Crystal  Symmetry  System  Functional  Remark  Result  experiment
TlLiOS  P4/nmm  -  DFT (LDA)  -  lowest optical phonon frequency at Γ (imaginary shown as negative) -97.70 cm⁻¹  -
wurtzite MgO  P63mc  +2% biaxial strain in the (10-10) plane, other dimensions held  DFT (PBE)  -  lowest optical phonon frequency at Γ (imaginary shown as negative) 181.8 cm⁻¹; average high-frequency dielectric constant 3.015  unstrained MgO (rocksalt, Fm-3m): electronic permittivity 2.94
HfMoN2  P-6m2  -  PET-MAD-S 1.6 (machine-learned potential)  -  lowest optical phonon frequency at Γ (imaginary shown as negative) 131.2 cm⁻¹  -
RuIrCo2  C2/m  -  PET-OMat-S (machine-learned potential)  -  lowest optical phonon frequency at Γ (imaginary shown as negative) 127.6 cm⁻¹  -
CrSi2  P6422  uniaxial strain ε = -1.2% along [0001]  DFT (PBEsol)  -  lowest optical phonon frequency at Γ (imaginary shown as negative) 205.5 cm⁻¹  -
LiCoF4  I41/amd  -  MACE-MPA-0 (machine-learned potential)  -  lowest optical phonon frequency at Γ (imaginary shown as negative) -139.5 cm⁻¹  -
CdMnAsCl  R3m  -  PET-OMat-S (machine-learned potential)  not the ground state  lowest optical phonon frequency at Γ (imaginary shown as negative) 25.43 cm⁻¹  -
hcp Ir  P63/mmc  -  PET-MAD-S 1.6 (machine-learned potential)  -  lowest optical phonon frequency at Γ (imaginary shown as negative) 101.0 cm⁻¹  -